DFT results

Within LDA, PdNi2Ga (space group #123) is found to have a magnetic moment of 0.2 μ_B/atom.
thallium cobalt trichloride (space group #194) (-1.6% biaxial strain in the (10-10) plane) was studied in LDA+U, where its magnetic moment equals 0.6 μ_B/atom.